Formula & System & Functional & Remark & FS energy referenced to the separated reactants, neutral site and gas-phase H$_2$O [eV] \\
\hline
regular C-O bond near the interface of SiO$_2$ on 4H-SiC(1$\bar{1}$00) & 0.4 Å into the amorphous SiO2 from interface 1, total charge 0, reaction: C-O + H2O → C-OH + H-O & r2SCAN & one path at one site in one model; may include a change elsewhere in the stack; the products have a lower arrangement; not checked against measurements & 0.91 \\
O vacancy defect near the interface of an amorphous SiO$_2$ film with a β-Ga$_2$O$_3$($\bar{2}$01) substrate & 5.1 Å into the amorphous SiO2 from interface 1, total charge 0, reaction: Si-Si + H2O → Si-OH + H-Si & r²SCAN+rVV10 & one path at one site in one model; an end point may not be fully relaxed; the path dips below its end; not checked against measurements & -1.38 \\